DFT results

compound, space group, system, functional, remark, result
Ni-Al compound Ni5Al3, Cmmm, "O at a vacancy of Ni near Ni on Al's site, replacing one 2b Al atom, with the a axis shorter than b", RPBE + defect scattering theory, not checked against measurements; probably only metastable against splitting into two defects; another form has nearly the same energy; it's magnetic in only some functionals, direction-averaged residual resistivity per atomic percent in the dilute limit 40.8 μΩ cm per at.%
TiSi (titanium monosilicide), Pnma, pair made of interstitial C and a Ti vacancy, RPBE + defect scattering theory, "not checked against measurements; only the initial slope, as a whole at.% may add far less; only metastable, as the same atoms are lower as a pair", direction-averaged residual resistivity per atomic percent in the dilute limit 86.1 μΩ cm per at.%
NiSi2 (nickel disilicide), Fm-3m, C at a vacancy of Ni near Ni on Si's site, PBEsol + defect scattering theory, not checked against measurements; the real crystal may never be dilute in its defects; may depend on the cell's size, specific residual resistivity (dilute limit) 39.2 μΩ cm per at.%
Hf-Al compound HfAl, Cmcm, N at a vacancy of Al near Al on Hf's site, PBEsol + defect scattering theory, not checked against measurements; another form has nearly the same energy, direction-averaged residual resistivity per atomic percent in the dilute limit 57.5 μΩ cm per at.%